hexagonal 4H-PbSnO<sub>3</sub> (at zero stress) was studied in r²SCAN+rVV10 (remark: not checked against measurements; the 4H hexagonal cell's phonons weren't tested), where its total energy with respect to the perovskite phase equals 360.8 meV per formula unit.
Within r²SCAN on r²SCAN+rVV10 geometries, a C atom (in C5H5Ru; bonded to H, 2 C and Ru; one of 5 alike) of the adsorbed product of the step RuCp2 → Ru(C5H5)* + C5H5* on adsorbate-free W(110) (surface coverage 0.88 nm⁻²) (remark: the product may have lower forms) is found to have an atoms-in-molecules (AIM) charge on C in the ground state of -0.15 e, a net Bader charge of the core-ionized carbon atom, core-hole charge included of -1.25 e, an adsorbate's uptake of Bader electrons in response to core ionisation (overstates the charge transfer) of 0.82 and a spread of the C 1s initial-state shifts across like atoms (highest minus lowest) of 0.10 eV.
Within scalar-relativistic Hartree-Fock, the He + Xe system (two neutral atoms in free space) (ΔE = E<sub>pair</sub> − ΣE_atom, lowest electronic state identified) (remark: the same calculation in r2SCAN missed its lab check on noble gases' repulsion below 80 eV) is found to have an E<sub>int</sub> at R = 2.4 Å of 0.522 eV, an E<sub>int</sub> at R = 2.6 Å of 0.272 eV, an E<sub>int</sub> at R = 2.8 Å of 0.141 eV, an E<sub>int</sub> at R = 3 Å of 0.072 eV and an E<sub>int</sub> at R = 3.25 Å of 0.031 eV.
Within r²SCAN+rVV10, O-adsorbed NiAl(110) (θ = 1.1 O/nm², initially adsorbate-free surface) (surface area of 0.92 nm² per cell) is found to have a q_Al from Bader analysis before modification, averaged over surface Al that will bond to 1 added O of 1.51 e, a ⟨q<sub>Bader</sub>⟩ after modification, surface Al coordinated by 1 added O of 1.90 e, a ⟨d(Al–Ni)⟩ of the intact back bonds before modification for surface Al bonded to 1 of the added O atoms of 2.508 Å and a mean bond distance from surface Al carrying 1 added O to its back-bonded Ni neighbors, intact bonds, after modification of 2.562 Å.
the reaction of adsorbed Mo(OH) with adsorbed H to give adsorbed Mo and adsorbed H<sub>2</sub>O on the (111) surface of molybdenum was studied in rev-vdW-DF2 (remark: the saddle is only one stage's, and another may be higher; DFT didn't follow the whole path), where its Mo-O bond length in the transition state (breaking bond) equals 2.29 Å, its oxygen-hydrogen distance in the activated complex (bond being formed) equals 1.26 Å, its magnitude of the TS imaginary frequency with the slab atoms held fixed equals 1426 cm-1, its net charge on the adsorbate at the saddle point (Bader partitioning) equals -0.35 e and its ZPE(TS) − ZPE(reactant state) equals -0.08 eV.
Within HSE06 on r²SCAN geometries, P63mc ZnO containing 1.2×10²¹ cm⁻³ of Al_Zn substitutional defects (2.78% of Zn sites) (periodic dopants in charge state q = 0, undoped lattice parameters from r2SCAN, w/o SOC) (remark: not checked against measurements) is found to have a host-core-aligned shift of the valence band maximum (VBM) with doping of -0.037 eV, a spectral weight retained by the valence band edge of 89 %, an Al character at the top of the valence band of 0.1 %, a CBM shift upon doping, with host-core alignment of -0.165 eV, a spectral weight retained by the conduction band edge of 100 % and an Al character of the CBM of 1.0 %.
the gas-phase dissociative ionization e⁻ + MoOCl(NEt2) → MoOCl + NEt2⁺ (rearranged) + 2 e⁻ was studied in ωB97M-V//ωB97X-D3(BJ) (remark: not checked against measurements; a ground state's spin is unsure), where its thermochemical threshold at 0 K equals 8.43 eV.
MoO2Cl2 adsorbed on hydroxylated monoclinic HfO2(-111), with 2.3 terminal OH and 2.3 bridging OH per nm² (1.31 nm² cell, gas at 10 Pa) was studied in transition-state theory on HSE06-D3(BJ)//r²SCAN+rVV10 (remark: not checked against measurements), where its base-10 logarithm of the equilibrium fractional coverage of the intact adsorbate at 250 °C, without reactions equals 0.0.
The reaction O-H* + HfCp2Cl2 → O-Hf(C5H5)Cl2* + CpH (HfCp2Cl2 = dichlorobis(cyclopentadienyl)hafnium) at a full inhibitor layer of bis(dimethylamino)dimethylsilane (bound by SiMe2(NMe2)2 + H* → SiC4H12N* + C2H7N; 2.1 per nm²), less one molecule per cell, on amorphous SiO<sub>2</sub> with 4.1 OH/nm² (A = 1.45 nm² per cell) was studied in ωB97M-V//r²SCAN+rVV10 (remark: not checked against measurements; one patch of a glass that a learned potential made; the reference layer relaxed to a lower form; the slab has a lower form), where its ΔE<sub>TS</sub> (vs. separated reactants) equals 0.61 eV, its reaction barrier from the adsorbed state equals 1.59 eV, its increase in TS energy caused by the inhibitor, relative to the uninhibited surface, each at its best site equals 0.42 eV, its reaction energy before product desorption, relative to the separated reactants equals -0.97 eV and its reaction energy from the separated reactants to the separated products equals -0.49 eV.
Interstitial C in wurtzite AlN (P63mc) (charge +2, C3v symmetry, local vibrational mode: the only one, mainly a stretch of N-C) was studied in r2SCAN meta-GGA, where its harmonic isotopic shift Δν relative to ¹²C on ¹³C labeling of the defect's C atom equals -44.4 cm-1 and its harmonic ¹⁴N → ¹⁵N isotope shift for an N atom 1.19 Å from the defect C atom equals -29.2 cm-1.
Within harmonic transition-state theory on optB88-vdW//rev-vdW-DF2, RuOF(ads) → RuO(ads) + F(ads) on Ru(0001) at a B precoverage of 23.6 nm⁻² (in-plane cell area 1.02 nm²) (remark: the same calculation in rev-vdW-DF2 missed its lab check on clean surfaces' barriers; a pose with a barely broken bond is lower; an adsorbed state may be short-lived; the layer has a lower arrangement that the search missed; the surface itself rearranges; the search may have missed a lower arrangement of the layer; only an estimate, as no saddle converged) is found to have a log10 k<sub>f</sub>(200 °C) in s⁻¹ of 12.3, a log10 k<sub>f</sub>(300 °C) in s⁻¹ of 12.4 and a log10 k<sub>f</sub>(400 °C) in s⁻¹ of 12.4.
Within GGA-PBEsol, defective SrTiO<sub>3</sub> in the perovskite structure with 1 O vacancy and 2 Ti-site Sc per 8 f.u. (minimum-energy configuration among those sampled, fully optimized, P1 symmetry, a ≤ b ≤ c in pseudocubic notation) (remark: the same calculation in r2SCAN+rVV10 missed its lab check; the cell is polar, so this may be a frozen ferroelectric's response; omits the quantum motion that keeps real SrTiO3 non-polar) is found to have a soft-mode frequency along the a axis of 76 cm-1, a soft-mode frequency along the b axis of 35 cm-1, a soft-mode wavenumber along c of 81 cm-1, a fractional soft-mode contribution to ε<sub>ion</sub> along a of 0.51, a Δε<sub>soft</sub>/ε<sub>ion</sub> along b of 0.29 and a relative weight of the soft mode in the phonon part of the permittivity (E ∥ c) of 0.22.
Cl substituting for Ti at the coincidence interface of C54 TiSi2(001) with bcc Ta(110) (most stable site, one solute atom per 1.18 nm², matched at 6:15 surface cells, rotated by 10.7°, Ta strained by 1.6% and 0.2%, with a the shortest axis and c the longest) was studied in r2SCAN meta-GGA (remark: an idealized interface, with no sites tried inside the Ta), where its shortest Cl-Ta distance from the solute equals 2.42 Å, its shortest Cl-Si distance from the solute equals 2.92 Å, its shortest Cl-Ti distance from the solute equals 3.17 Å, its Bader charge of solute Cl equals -0.81 e and its Cl solute Voronoi volume equals 17.9 Å³.
Within r2SCAN meta-GGA, an In atom (bonded to 5 O and 1 H; to 6 O without the defect; 1.96 Å from the defect) at an O vacancy holding two H (charge 0; as two H on metals; the missing O was bonded to 3 In and 1 Ga; nearest metals Ga at 1.9 Å, In at 2.2 Å, In at 2.3 Å, In at 2.5 Å and In at 3.4 Å) in amorphous indium gallium oxide with an atomic In:Ga ratio of 2:1 (remark: not checked against measurements; a learned potential made the glass; with the core hole its sign may differ) is found to have an initial-state In 1s core-level binding energy shift relative to the In average in the defect-free film of 0.24 eV and an initial-state chemical shift of the In 1s XPS binding energy from the same atom's defect-free value of 0.50 eV.
Within r2SCAN meta-GGA, the 24 Zn atoms in amorphous InGaZnO4 of low density (5.53 g/cm³) (defect-free, quenched sample 1) (remark: not checked against measurements; a learned potential made the glass) is found to have a SD over atoms of the Zn 1s chemical shift (initial state) of 0.25 eV, a min. Zn 1s ΔE<sub>B</sub> (initial state, vs. mean) of -0.46 eV and a most positive initial-state Zn 1s chemical shift from the average binding energy of these zinc atoms of 0.42 eV.
Within optB88-vdW on rev-vdW-DF2 geometries, an ordered monolayer of the thiol C4H10S (R-SH → RS* + ½ H2, R = butyl) on bare Ni(111) (4.81 molecules per nm², 1 per cell) (remark: not checked against measurements; noisy by about 0.05 eV) is found to have a bare-surface work function Φ<sub>0</sub> of 5.38 eV.
Within HSE06 hybrid DFT, an yttrium-on-silicon substitution in zinc-blende Ge<sub>0.5</sub>Si<sub>0.5</sub> (ordered model, q = +1, Y relaxed off-site) (remark: rough, as its electronic state depends on the k-points) is found to have an Y self-force constant along the softest principal axis of 4.4 eV/Å², an intermediate principal on-site spring constant k<sub>mid</sub> of yttrium of 7.0 eV/Å² and an on-site IFC of Y (stiffest axis) of 13.6 eV/Å².
Within RPBE//rev-vdW-DF2, the reaction 3/2 RuSi(s) + SiH3Cl(g) → 3/4 Ru2Si3(s) + 1/4 SiCl4(g) + 3/2 H2(g) (remark: not checked against measurements) is found to have a ZPE-uncorrected reaction energy (electronic energies only) of -0.43 eV, a thermodynamic driving force as ΔG of reaction at 200 °C, each gas at 1 bar of -0.73 eV, a thermodynamic driving force as ΔG of reaction at 300 °C, each gas at 1 bar of -0.79 eV and a thermodynamic driving force as ΔG of reaction at 400 °C, each gas at 1 bar of -0.85 eV.
Within B2GP-PLYP-D3(BJ)//ωB97X-D3(BJ), gaseous TaCl2(NMe2) (name: dichloro(dimethylamido)tantalum) (remark: a ground state's spin is unsure) is found to have a singlet–triplet splitting ΔE<sub>ST</sub> (triplet minus singlet, no ZPE) of 0.09 eV.
Within PBE0-D3(BJ) on r²SCAN+rVV10 geometries, the reaction Si-CH3 + NH3 → Si-NH2 + CH4 of one molecule with one Si-CH3 bond in low-k organosilicate glass (SiCOH) with a 1:3 CH3:Si ratio (Si<sub>30</sub>C<sub>10</sub>O<sub>55</sub>H<sub>30</sub> supercell) (one typical bond, r = 1.83 Å, θ(Si–C–X) = 109°/111°/112°, nearest neighbors of attacked Si: 3 O and 1 C, of leaving C: 3 H and 1 Si) (remark: the same calculation in r2SCAN+rVV10 missed its lab check on reaction energies; the glass is a bond-switching model) is found to have a ΔE<sub>r</sub> (free gas + empty glass → reacted glass + free gaseous byproduct, < 0 if favorable) of -0.62 eV.
Al in place of Zr at the 180° domain wall on (100) in polar orthorhombic (Pca21) ZrO2 (with the tetragonal pattern reversed and the polar layers in register, charge -1, defect at (0, 0, 0) of the non-polar parent's cell, one defect per 51 Å² of wall, wall moving with oxygen crossing the cation plane) was studied in LDA on r²SCAN+rVV10 geometries (remark: not checked against measurements; the wall slides freely from some places; uncorrected for its images' field, which can attract the wall), where its overall energy barrier for the domain wall to pass the defect, easier direction equals 0.404 eV and its overall migration barrier of the domain wall past the defect in the harder direction equals 0.566 eV.
Within PBEsol on HSE06 geometries, a tantalum interstitial defect in beta-silicon nitride (P6<sub>3</sub>/m, no. 176) (charge +2, spin 3/2, about S6 symmetry, nucleus: Si with 4 N at 1.70 to 1.78 Å, 2.85 Å from the atom with the most spin, mean of 6 alike) (remark: the isotropic part lacks core polarization) is found to have a ²⁹Si Fermi contact term of -2.16 MHz and a ²⁹Si dipolar hyperfine coupling T (A∥ = a<sub>iso</sub> + 2T) of -0.58 MHz.
Within r²SCAN-D4/SMD//B3LYP-D4, the HF-promoted aqueous-phase hydrolysis of the Si-O linkage in the Si(OSiH<sub>3</sub>)(OH)<sub>2</sub>-OSiH<sub>3</sub> cluster representing SiO<sub>2</sub> (3 additional explicit water molecules, 1 M etchant, associative mechanism) (remark: this method missed its lab check; in ωB97M-V/SMD it lies below a neighboring minimum, so is no barrier from that side) is found to have a G<sub>rel</sub> of the 3rd TS (Si-O bond-breaking step, T = 25 °C, zero at isolated reactants) of 83.1 kJ mol⁻¹.
the Langmuir–Hinshelwood step Al(CH<sub>3</sub>CH(CH<sub>2</sub>)CH<sub>3</sub>)* + H* → Al* + CH<sub>3</sub>CH(CH<sub>3</sub>)CH<sub>3</sub>* on CoAl(110) (Al/Co termination) was studied in harmonic transition-state theory on RPBE//rev-vdW-DF2, where its log10 of the forward rate constant in s⁻¹ at 200 °C, per site at unit coverages equals -8.7, its log10 of the forward rate constant in s⁻¹ at 300 °C, per site at unit coverages equals -4.9, its log10 of the forward rate constant in s⁻¹ at 400 °C, per site at unit coverages equals -2.3 and its lg(k<sub>rev</sub>/s⁻¹) at 300 °C, site-normalised, unit coverages equals 4.1.
Within PBE0-D3(BJ)//ωB97X-D3(BJ), the gas-phase dissociative ionization e⁻ + PMe2(OSiMe3) → PMe(OSiMe3)⁺ + CH3 + 2 e⁻ (remark: not checked against measurements) is found to have a thermochemical threshold at 0 K of 9.85 eV.
the gas-phase dissociation SiBr(OMe)3 → SiBr(OMe)2 + OCH3 was studied in PBE0-D3(BJ)//ωB97X-D3(BJ) (remark: not checked against measurements), where its BDE at 0 K equals 4.87 eV.
Within binary-encounter-Bethe (BEB) theory on Hartree-Fock orbitals with an ωB97M-V threshold, gaseous TaCl4(NHtBu) (name: (tert-butylamido)tetrachlorotantalum) (remark: not checked against measurements; Hartree-Fock's electronic state may differ from DFT's) is found to have a Maxwellian electron-impact ionization rate coefficient at T<sub>e</sub> = 2 eV of 3.7e-16 m³/s, a Maxwellian electron-impact ionization rate coefficient at T<sub>e</sub> = 3 eV of 3.8e-15 m³/s, a Maxwellian electron-impact ionization rate coefficient at T<sub>e</sub> = 5 eV of 3e-14 m³/s and a Maxwellian electron-impact ionization rate coefficient at T<sub>e</sub> = 10 eV of 1.8e-13 m³/s.
NH<sub>3</sub>(ads) on NbSi<sub>2</sub>(10-12) with Si termination was studied in detailed balance with unit sticking on r²SCAN+rVV10//rev-vdW-DF2 (remark: the same calculation in rev-vdW-DF2 missed its lab check on binding energies), where its log10 k<sub>des</sub> (s⁻¹) at 200 °C equals 6.5, its log10 k<sub>des</sub> (s⁻¹) at 300 °C equals 8.1 and its log10 k<sub>des</sub> (s⁻¹) at 400 °C equals 9.2.
One He atom in amorphous phase of Ta<sub>2</sub>O<sub>5</sub> (lowest-energy interstitial site of one cell, centre 2.62 Å from the nearest pristine host atom, shortest contact with the host He···O 2.65 Å, static configuration) was studied in r²SCAN+rVV10 (remark: a learned potential made the glass), where its net Bader charge of the helium atom equals -0.01 e, its maximum displacement d<sub>max</sub> of any glass atom equals 0.03 Å and its distortion energy of the glass matrix equals 0.00 eV.
gaseous BCl2(OH)⁺ (doublet, cation of: dichloro(hydroxy)borane) was studied in ωB97X-D3(BJ), where its minimum B–Cl distance between central atom and ligand equals 1.770 Å, its max. central atom-ligand distance d(B-Cl) equals 1.778 Å, its d(B–O) equals 1.295 Å, its Cl–B–Cl interatomic angle equals 95 degrees, its smallest Cl–B–O valence angle equals 128 degrees and its largest Cl–B–O bond angle equals 137 degrees.
Within scalar-relativistic r²SCAN, the As + Nb system (two neutral atoms in free space) (lowest of the calculated electronic states) is found to have a highest occupied molecular orbital (HOMO) energy at r = 2.2 Å of -4.97 eV.
Within RPBE//r²SCAN+rVV10, partially Cl-substituted Si(110):H (one H per top Si atom, 4.8 H nm⁻² exchanged for Cl) (surface area of 1.25 nm² per cell) (remark: r2SCAN+rVV10 missed its lab check on level shifts) is found to have a vacuum-level shift ΔE<sub>vac</sub> from the unmodified surface, with the slab-interior potential as reference of 0.77 eV.